Calculated properties

orthorhombic HfSi(1 1 0) in Pnma, outer planes as cut: Hf/Hf/Si/Si at depths of 0.0/0.5/0.9/1.2 Å, axes: 6.9 × 3.8 × 5.2 Å | r2SCAN+rVV10//rev-vdW-DF2 (remark: not checked against measurements) | work function φ: 3.32 eV
cubic GaAs, Au<sub>Ga</sub> | r2SCAN with HSE06 band edges (remark: spin-orbit coupling matters here, and is left out; less sure for a partly filled d or f shell) | (-/2-) charge transition level above the VBM: 0.88 eV | (-/2-) charge transition level below the CBM: 0.48 eV
gas-phase ion-pair formation e⁻ + HfPh(OMe)3 → Hf(OMe)3⁺ + Ph⁻ + e⁻ | B2GP-PLYP-D3(BJ)//ωB97X-D3(BJ) (remark: not checked against measurements) | thermochemical reaction threshold ΔE(0 K): 8.79 eV
α-cristobalite SiO<sub>2</sub>(101) with a single-silanol density of 4.9 nm⁻², reaction O-H* + SiH3(NMe2) → O-SiH3* + HNMe2 (first ligand exchange), periodic cell with a 1.63 nm² cross section | transition-state theory on rev-vdW-DF2//r2SCAN+rVV10 (remark: r2SCAN+rVV10 missed its lab check on barriers) | log10 of the rate constant (s⁻¹) for reaction from the adsorbed state at 300 °C: 8.3 | log10 of the rate constant (s⁻¹) for reaction from the adsorbed state at 400 °C: 8.7
Si-Si bond cleavage in Si(SiH<sub>3</sub>)F<sub>2</sub>-SiH<sub>3</sub> (a cluster model of silicon) by HF in aqueous solution, associative pathway, 4 additional explicit waters, etchant concentration 1 mol/L | PBE0-D3(BJ)/SMD//B3LYP-D4 (remark: this method missed its lab check) | G<sub>rel</sub> of the reactant complex (RC) at 25 °C, with the infinitely separated reactants set to zero: 28.3 kJ/mol | Gibbs energy of activation for TS1 measured from the separated reactants (Si-F formation and H transfer, 25 °C): 29.9 kJ/mol | ΔG(INT) vs. separated reactants (adduct, 25 °C): 18.3 kJ/mol | relative Gibbs energy of TS2 at 25 °C (Si-Si bond cleavage and 2 H transfers, separated reactants = 0): 74.4 kJ/mol | ΔG of the product complex vs. separated reactants (25 °C): -78.9 kJ/mol
B2 RhBe, monocrystalline with (110) top facet, current flow in the plane of that facet and normal to [001], zero surface specularity | r2SCAN + a Boltzmann size-effect model (remark: not checked against measurements; its bulk resistivity comes from a calculation that missed its lab check) | resistivity of a 5 nm wide square wire at 295 K: 17.3 micro-ohm cm | resistivity of a 10 nm wide square wire at 295 K: 11.5 micro-ohm cm | resistivity of a 20 nm wide square wire at 295 K: 8.60 micro-ohm cm
elementary step CCHCCHCO* + * → CHCCHC* + CO* on Co(0001) | rev-vdW-DF2 (remark: not checked against measurements) | reaction energy with each species adsorbed separately: -0.64 eV
a-HfO<sub>2</sub> (6.7 OH/nm²), reaction O-H* + MoCl5 → O-MoCl4* + HCl at a full inhibitor layer of aniline (bound by aniline + OH* → C6H6N* + H2O; 4.2 per nm²), less one molecule per cell,, lateral cell area: 1.19 nm² | optB88-vdW//r2SCAN+rVV10 (remark: not checked against measurements; one patch of a glass that a learned potential made; other bonds change too) | ΔE, separated reactants → separated products: -1.36 eV
bare W(110), tricarbonyl(trimethylenemethane)ruthenium adsorbed on a full inhibitor layer of butylphosphonic acid (bound by BuPO3H2 → PC4H10O3* + ½ H2; 5.4 per nm²), 1.48 nm² cell | rev-vdW-DF2//r2SCAN+rVV10 (remark: not checked against measurements) | molecular ΔE<sub>ads</sub> (negative for binding): -0.36 eV
amorphous 10:1:1 indium-gallium-zinc oxide, O atom (bonded to 3 In; 3.32 Å from the defect) at an O vacancy holding one H (charge -1; as H on metal; the missing O was bonded to 4 In; nearest metals In at 1.7 Å, In at 1.9 Å, In at 2.2 Å, In at 3.1 Å and In at 3.7 Å) | DFT (r2SCAN) (remark: such values missed their lab check; a learned potential made the glass; it may ionize in a larger cell; metals trap two of the electrons, and in HSE06 such forms are almost never as stable as charge +1) | nuclear quadrupole coupling constant C_Q of ¹⁷O: 4.93 MHz | EFG asymmetry parameter η: 0.83
coherently strained Ru on Ag(110) | DFT-PBEsol (remark: the same calculation in r2SCAN+rVV10 missed its lab check on wetting; two layers have merged into one denser, buckled layer) | formation energy per atom of monolayer 3 relative to the unstrained bulk metal: 0.38 eV
gas-phase dissociative electron attachment e⁻ + Te(iPr)Cl → Te(iPr)⁻ + Cl | PBE0-D3(BJ)//ωB97X-D3(BJ) (remark: not checked against measurements) | thermochemical reaction threshold ΔE(0 K): 1.01 eV
gaseous NbCl2 | ωB97M-V//PBE0-D3(BJ) | spin multiplicity of the ground state: 4
(1-100) GaN capped with Si<sub>3</sub>N<sub>4</sub>, N atom (bonded to 3 Si at 1.74 to 1.82 Å; 4.8 Å into the amorphous Si3N4 from the interface) in a stack | r2SCAN ΔSCF on HSE06 geometries (remark: atoms' shifts narrowly missed their lab check; one small model of the interface; includes this model's interface dipole) | core-level shift (CLS) of N 1s from its mean binding energy at interior sites of the GaN: -0.12 eV
reaction cyclo[C(CH2CH3)CH2CH2CHCH]* → EtCpH* + H* on Ru(10-15), EtCpH: 1-ethylcyclopentadiene | harmonic transition-state theory on r2SCAN+rVV10//rev-vdW-DF2 (remark: the same calculation in rev-vdW-DF2 missed its lab check on barriers) | log10(k<sub>1</sub>/s⁻¹), forward step, T = 200 °C: 12.0 | log10(k<sub>1</sub>/s⁻¹), forward step, T = 300 °C: 12.2 | log10(k<sub>1</sub>/s⁻¹), forward step, T = 400 °C: 12.4 | log10 k<sub>b</sub> (s⁻¹ per site, unit coverages) at 300 °C: 6.2
B-doped wurtzite Al<sub>0.67</sub>Sc<sub>0.33</sub>N with B on 16.7% of cation sites, zero stress, single Al<sub>24</sub>Sc<sub>16</sub>B<sub>8</sub>N<sub>48</sub> SQS, homogeneous polarization switching via the nonpolar h-BN-like phase | DFT-PBEsol | ½ΔP on switching, c-axis component: 99.9 μC/cm2
cubic Cu in Fm-3m, step running along the [001] direction on the (110) facet, non-reconstructed (320) vicinal slab, 1 ML step height, 6.3 Å terrace width | LDA on rescaled PBEsol geometries (remark: the same calculation in r2SCAN+rVV10 missed its lab check) | formation energy per step-edge period: 174 meV | step energy per unit length: 49.2 meV/Å
reaction Rh(C2H4)2(acac)(g) + 9/2 CH3OH(g) → Rh(s) + Hacac(g) + 9/2 HCHO(g) + 4 CH4(g), Hacac: acetylacetone (enol), acac: acetylacetonate | rev-vdW-DF2 (remark: this method missed its lab check, putting depositions too far uphill) | reaction energy (electronic): 0.44 eV | reaction free energy at 200 °C with each gas at 1 bar: -2.80 eV | reaction free energy at 300 °C with each gas at 1 bar: -3.35 eV | reaction free energy at 400 °C with each gas at 1 bar: -3.89 eV
an extra Sb atom in organosilicate glass (SiCOH) with two methyl groups to three Si, charge 0, mean over cells' lowest sites | HSE06 on r2SCAN geometries (remark: not checked against measurements; the glass is a bond-switching model) | solution energy referenced to the isolated Sb atom: -0.24 eV
one Al adatom on freestanding perfect 1H-MoS<sub>2</sub> monolayer with the in-plane lattice expanded by 4% biaxially | rev-vdW-DF2 on r2SCAN+rVV10 geometries (remark: not checked against measurements) | activation energy for penetration of the sheet from the site where it lands: 2.40 eV
splitting of chemisorbed CH<sub>3</sub>CO into adsorbed CH<sub>3</sub>C and an oxygen adatom on Al-terminated RuAl(100) | harmonic transition-state theory on optB88-vdW//rev-vdW-DF2 (remark: the same calculation in rev-vdW-DF2 missed its lab check on barriers) | log10(k<sub>1</sub>/s⁻¹), forward step, T = 200 °C: 6.8 | log10(k<sub>1</sub>/s⁻¹), forward step, T = 300 °C: 7.8 | log10(k<sub>1</sub>/s⁻¹), forward step, T = 400 °C: 8.5 | log10 k<sub>b</sub> (s⁻¹ per site, unit coverages) at 300 °C: 8.5
amorphous 3:1:1 indium-gallium-zinc oxide, O atom (bonded to 1 In, 1 Ga and 2 Zn; 2.34 Å from the defect) at an O vacancy holding two H (charge 0; as two H on metals; the missing O was bonded to 3 In and 1 Ga; nearest metals Ga at 1.8 Å, In at 2.3 Å, In at 2.7 Å, In at 2.7 Å and In at 3.4 Å) | DFT (r2SCAN) (remark: not checked against measurements; a learned potential made the glass; with the core hole its sign may differ) | initial-state contribution to the O 1s binding energy shift from the average over O atoms in the defect-free film: -0.14 eV | initial-state chemical shift of the O 1s XPS binding energy from the same atom's defect-free value: -0.13 eV
third transition state in the aqueous cleavage of the Si-O bond of Si(OSiH3)(OH)2-OSiH3 (a cluster model of SiO2) by H3PO4 with H3O⁺, 3 further explicit waters, etchant at 1 mol/L, its parts already together, associative path; at this point: Si-O breaks | ωB97M-V/SMD//B3LYP-D4 | WBI of the Si–O bond to the leaving group: 0.16 | net atomic charge of the silicon centre from intrinsic atomic orbitals: 1.92 e | partial charge on the leaving oxygen from intrinsic atomic orbital analysis: -0.88 e
4H-SiC, Cl<sub>C</sub>-F<sub>i</sub>, 4H polytype, charge +2, on the C site with 4 Si at 1.89 Å, atom: F with 3 Si at 1.82 to 2.16 Å, 1 Cl at 2.25 Å and 4 C at 2.31 to 2.35 Å, part of the defect | HSE06 ΔSCF on r2SCAN geometries (remark: such values missed their lab check, which had only other elements) | ΔE<sub>B</sub>(F 1s) relative to F_C (q = +1): -0.86 eV